[DFT-r2SCAN] CdAl3(BO3)4 (No. 155): maximum ρλ over the transport axes = 728 ×10⁻¹⁶ Ω m², charge-current spin polarization Pj = -100 %
[DFT-r2SCAN] Zr4NiRu3 (No. 47): maximum ρλ over the transport axes = 32.8 ×10⁻¹⁶ Ω m²
[DFT-r2SCAN] PdPt3Cu2 (No. 70): maximum ρλ over the transport axes = 18.8 ×10⁻¹⁶ Ω m²
[DFT-r2SCAN] BaPdGa3 (No. 107): maximum ρλ over the transport axes = 21.6 ×10⁻¹⁶ Ω m²
[r²SCAN+rVV10] InSn2Bi (No. 123): maximum ρλ over the transport axes = 7.65 ×10⁻¹⁶ Ω m²
[DFT-r2SCAN] Sc2CuGa9 (No. 123): maximum ρλ over the transport axes = 17.4 ×10⁻¹⁶ Ω m²
[DFT-r2SCAN] Nb2Ni3Pt3 (No. 155): maximum ρλ over the transport axes = 18.9 ×10⁻¹⁶ Ω m²
[DFT-r2SCAN] ScNbPt6 (P4/mmm): maximum ρλ over the transport axes = 68.2 ×10⁻¹⁶ Ω m²
[DFT-r2SCAN] TbPtAl (No. 62): maximum ρλ over the transport axes = 25.6 ×10⁻¹⁶ Ω m²
[DFT-r2SCAN] TiNb14Cr (No. 65): maximum ρλ over the transport axes = 10.7 ×10⁻¹⁶ Ω m², charge-current spin polarization Pj = -10 %
[DFT-r2SCAN] Th3Ge2 (P4/mbm): maximum ρλ over the transport axes = 24.0 ×10⁻¹⁶ Ω m²
[DFT-r2SCAN] Ca4IrSn8 (No. 25): maximum ρλ over the transport axes = 57.1 ×10⁻¹⁶ Ω m²